Computed values

Ge2NiF6 in P-3 by SCAN0 -> calculated band gap 6.49 eV
Au2InGaTe4 in I-42m by r²SCAN -> formation energy -0.27 eV/atom
NiCo2Al3 in P4/mmm by HSE06 -> lowest optical phonon at the zone centre (negative if imaginary) 152.8 cm⁻¹
Ba3Li2Zn in P4/mmm by PET-OMAD-S (machine-learned potential) -> lowest optical phonon at the zone centre (negative if imaginary) 34.25 cm⁻¹
MgBeZn4Se2Te4 in Cm by AM05 -> mean electron effective mass 0.13 m_e
La3Al2 in Immm by SG4 (remark: without LO-TO splitting) -> highest zone-center phonon frequency 310 cm-1
Hf3Ru2Au in P4/mmm by GGA-PBEsol -> density of states within about 0.2 eV of the Fermi level 0.521 states/eV per atom, shear modulus (Hill average) 70.69 GPa, Young's modulus (Hill average) 188.6 GPa, elastic constant C11 313.9 GPa, elastic constant C12 110.1 GPa, elastic constant C13 150.8 GPa
Al5N2As2Sb in R3m by GGA-PBEsol -> lowest optical phonon at the zone centre (negative if imaginary) 33.43 cm⁻¹
SnSiGe2 in P-4m2 by r²SCAN -> highest zone-centre vibration of the computed cell 378.7 cm⁻¹, energy of mixing from SiGe and SnGe in the F-43m structure 49.48 meV/atom
CuAg3Si2Se6 in P1, at 1.5 GPa by r²SCAN (remark: without LO-TO splitting) -> highest zone-center phonon frequency 463 cm-1
Sc2ZrMg in Pmm2 by GGA-PBEsol -> phonon-limited resistivity at 300 K 79.3 μΩ cm
MgCu2WO6 in R3 by LDA -> net magnetic moment 0.17 μB/atom